First-principles data

Formula; Space group; System; Theory; Remark; Result
rhombohedral Sr₇Nb₂O₁₂; R-3; (10-10) face; r2SCAN; -; surface energy 1.10 J/m²
monoclinic Ba₄La₆Si₆O₂₅; Pm; -; HSE06; -; computed band gap 4.31 eV
hexagonal Ti₂TaN₃; P6₃/mmc; -; r2SCAN; -; "crystallographic density D_x 8.93 g cm⁻³; decomposition energy (negative if stable) 11 meV per atom; atomisation energy per atom 7.02 eV atom⁻¹; electronic density of states at the Fermi level N(E_F) 0.28 per eV per atom"
Zr2SeS; P42/n; -; r2SCAN; -; mean atomic volume 22.9 Å3/atom
cubic CuF₃ (copper(III) fluoride); Fd-3m; -; r2SCAN; -; "largest atomic magnetic moment 1.16 μ_B; μ_0M 0.00 T; magnetic energy difference ΔE = E_other − E_FM (lowest-energy other order) -111 meV per magnetic atom"
orthorhombic Be₂P₂O₇ (beryllium pyrophosphate); Pnma; (010) face; r2SCAN; -; ionization energy 8.05 eV
orthorhombic AcRhO₃; Pnma; -; the study of doping limits (r²SCAN, against HSE06's band edges); -; "p-type Fermi-level pinning energy above the valence-band maximum -2.09 eV; n-type dopability limit below the conduction-band minimum (CBM) 0.37 eV"
hexagonal Hf₂Hg; P6₃/mmc; -; r2SCAN; -; E_f -0.04 eV atom⁻¹
orthorhombic HfGeTe₄; Cmc2₁; -; r²SCAN+D4; -; B_0 26 GPa
BiMo6Te6I; R-3; -; rev-vdW-DF2; -; "crystallographic density D_x 7.76 g cm⁻³; decomposition energy (negative if stable) 55 meV per atom; electronic density of states at the Fermi level N(E_F) 0.55 per eV per atom"
rhombohedral CsSc₄B₄O₂N; R3m; -; r2SCAN; -; "crystallographic density D_x 4.56 g cm⁻³; decomposition energy (negative if stable) 146 meV per atom; atomisation energy per atom 6.02 eV atom⁻¹; electronic density of states at the Fermi level N(E_F) 0.21 per eV per atom"
HfZrRu2; Fm-3m; -; r2SCAN; -; "crystallographic density D_x 11.47 g cm⁻³; decomposition energy (negative if stable) 1 meV per atom; atomisation energy per atom 6.95 eV atom⁻¹; electronic density of states at the Fermi level N(E_F) 0.19 per eV per atom"
tetragonal AcNiC₂; P4₁; (110) face, without spin polarization; r2SCAN; -; surface energy 0.74 J/m²
KMnSiO2F4; P-1; -; r²SCAN+U; the magnetic order is undecided; net magnetic moment μ 0.44 Bohr magnetons per atom
tetragonal Mg₁₂Sb₃AsN₄; P4/mmm; -; r²SCAN+rVV10; -; E_f -0.81 eV atom⁻¹
hexagonal Sr₄Th₈Sn₃Bi₄Sb₅; P6₃mc; -; r²SCAN+rVV10; -; average energy of a set of vacancies 2.84 eV